DFT results

PBE run on tetragonal LaSm in P4/mmm finished: net magnetization = 3.21 μB per atom
PBE run on LuGaAl2O6 in R3 finished: conduction-band effective mass = 0.35 m_0